First-principles data

With r2SCAN meta-GGA, we obtain for FeCo4Pt2Ga (Amm2) a net spin moment of 1.3 Bohr magnetons per atom.

Calculations on InCrO3 (Pnma) with r2SCAN meta-GGA yield a heat of formation of -2.1 eV atom⁻¹.

With r2SCAN meta-GGA, we obtain for RbCe3HgO7 (C2/m) a heat of formation of -3.0 eV atom⁻¹.

With r2SCAN meta-GGA, we obtain for BaMgMoO5 (C2/m) a net spin moment of 0.0 Bohr magnetons per atom.

Calculations on ZnRh2SnO6 (Cm) (ISPIN = 1) with r2SCAN+rVV10 yield a calculated E_gap of 1.1 eV.

With r2SCAN meta-GGA, we obtain for Cr3GaC (Pm-3m) a density ρ of 6.40 g/cm3, a formation energy ΔEcp relative to the most competing phases of 81 meV atom⁻¹, a cohesion energy of 4.19 eV atom⁻¹ and a DOS at EF of 0.41 per eV per atom.

With r2SCAN meta-GGA, we obtain for the (11-20) surface of Al6WO12 (R32) a γ_surf of 1.9 J/m^2.

Calculations on Mg3IrO6 (R-3) with HSE06 hybrid DFT yield a heat of formation of -1.9 eV atom⁻¹.

With r2SCAN+U, we obtain for Fe2MoO6 (R3m) a net magnetization after relaxing the spin orientations of 0.00 T and a net moment per magnetic atom from an unconstrained noncollinear calculation of 0.00 μB.

With r2SCAN meta-GGA, we obtain for Hf6MnTe2 (P-62m) a net spin moment of 0.2 Bohr magnetons per atom.

Calculations on TaGaC (Pma2) with r2SCAN meta-GGA yield an atomic volume of 14 Å^3/atom.

With HSE06 hybrid DFT, we obtain for rutile (titanium(IV) oxide) a HSE06 bulk modulus of 241 GPa, a shear modulus calculated with the HSE06 hybrid functional of 126 GPa and a modulus of elasticity (HSE06) of 321 GPa. In experiments on TiO2 (P42/mnm), the bulk modulus is 211 GPa (rutile), the shear modulus is 110 GPa (rutile, 298 K) and the Young's modulus is 290 GPa (rutile).